{"formula": "In2Ga4P2Sb3As", "sg": "P1", "xc": "LDA", "ΔH_mix relative to InGa2PAs2 (Imm2) and InGa2PSb2 (Imm2) [meV atom⁻¹]": 7.822}